Simulation summary

Li₃PSe₄ (space group I-42m); GGA-PBE; frequency of the lowest Γ-point optical mode (negative values denote imaginary frequencies): 50.86 cm^-1
MgO (space group R-3m), neutral O interstitial, under -2.4% of biaxial strain in the (111) plane, 32-atom cell; GGA-PBE; maximum change in position of a host atom: 0.688 Å
orthorhombic NiGe (space group Pnma), (100)-oriented surface, film 10.8 angstroms in thickness; SevenNet-l3i5 (machine-learned potential); γ_surf: 1.33 J/m²
Ge9Si (space group Cm), neutral Ge vacancy (site 5 of 9), 30-atom cell; r²SCAN; computed energy gap between occupied and unoccupied states: 0.000 eV
CoNi₂Cu₂ (space group I4/mmm), (110)-oriented surface, film 3.5 angstroms in thickness; EAM (force field); γ_surf: 1.81 J/m²
HfZrP2ICl, sheet; GGA-PBEsol; electron affinity: 4.52 eV
Hf₂SSe₂Te (space group P3m1), Se_Te× defect, 24-atom host supercell, chemical potentials taken from the elemental phases; r2SCAN+D3(BJ); formation energy E_f: -0.93 eV
chalcopyrite CuGaSe2 (space group I-42d), (110) surface, 3.9 Å film; GGA-PBEsol; ionization potential (IP): 5.60 eV
Ta₃CN₂ (space group R32); optB88-vdW; N(E) within ~0.4 eV of E_F: 0.420 states/eV per atom
WMoS2Se2 (space group P-6m2), Sb substituting for W, 1 in 4; HSE06 (remark: doubtful); net magnetic moment of the simulation cell (spin only): 0.500 μ_B; maximum spin magnetic moment on a single atom: 0.109 μ_B
NiO (space group P4₂/mmc); r²SCAN; a-axis length: 2.789 Å; cell length c: 4.959 Å
NbWMoC₃ (space group Amm2), (010)-oriented surface, film 8.9 angstroms in thickness; PET-OMat-S (machine-learned potential); γ_surf: 3.12 J/m²
Al₂NP (space group P3m1), (11-20)-oriented surface, film 3.5 angstroms in thickness; GGA-PBE; ionization potential (IP): 5.69 eV
Hf₂Ta₃ (space group C2/m), (100)-oriented surface, film 6.9 angstroms in thickness; rev-vdW-DF2; work function: 3.48 eV
CoPd3 (space group Pm-3m), neutral Co-on-Pd antisite, 32-atom cell, Co-rich; GGA-PBE; formation energy E_f: 0.13 eV
Co₂Al (space group P-3m1), (11-20)-oriented surface, film 5.9 angstroms in thickness; GGA-PBEsol; γ_surf: 2.39 J/m²
Sr₂Hf₂Pb₂Bi (space group Cc); AM05; formation energy per atom: -0.28 eV/atom
Mn3Ir (space group P63/mmc), (10-10) surface, 13.3 Å film; revPBE (remark: doubtful: it includes the strain energy of another functional's geometry); γ_surf: 2.52 J/m²
Ba₂CaMoO₆ (space group I4/m), La_Ba defect, substitution level 1/6; r²SCAN; ΔE_sub: -0.61 eV
vacancy-ordered double perovskite Rb₂SnBr₆ (space group Fm-3m), (111)-oriented surface, film 12.3 angstroms in thickness; r²SCAN; γ_surf: 0.07 J/m²
Ti₂NbRu₄Al (space group R-3m), Zn_Al defect, substitution level 1/4; GGA-PBE; ΔE_sub: 1.32 eV
β-GaTe, 2D slab, 1 monolayer; PBE+D3; ionization potential (IP): 5.31 eV; vs measured: GaTe (C2/m): ionisation energy = 4.95 eV
corundum-type In₂S₃, (10-11)-oriented surface, film 8.2 angstroms in thickness; PBE+D3; ionization potential (IP): 6.70 eV
rock-salt ZrN (space group Fm-3m), neutral H interstitial, 54-atom cell; GGA-PBE; N(E) within ~0.4 eV of E_F: 0.319 states/eV per atom